| formula | system | theory | positron annihilation lifetime in nitrogen monovacancies [ps] |
|---|---|---|---|
| rocksaline MgMoN<sub>2</sub> | vacancy: N | r²SCAN, with the LDA for the positron, unrelaxed | 122 |